First-principles data

Task: estimate the optB86b-vdW result for RbOH·H₂O (No. 36).
Answer: cell volume per atom 11.5 Å^3/atom

Task: estimate the r²SCAN result for BiMg₂InN₄ (No. 31).
Answer: cell volume per atom 14.6 Å^3/atom

Task: estimate the r²SCAN result for ordered In₀.₅Ga₀.₅AlO₃ (No. 15).
Answer: cell volume per atom 11.6 Å^3/atom

Q: What does r²SCAN give for Y2CuGaGe2 (P-6m2)?
A: The cell volume per atom is 20.0 Å^3/atom.

Task: estimate the HSE06+D3 result for Lu2Se2S (Immm).
Answer: cell volume per atom 24.8 Å^3/atom

Q: What does r²SCAN give for Fe₈Co₂Ge (No. 12)?
A: The cell volume per atom is 11.6 Å^3/atom.

Q: What does HSEsol give for Pb₃TiO₅ (No. 4)?
A: The cell volume per atom is 17.5 Å^3/atom.

Task: estimate the r2SCAN+rVV10 result for Na₂PdH₂ (No. 139).
Answer: cell volume per atom 13.8 Å^3/atom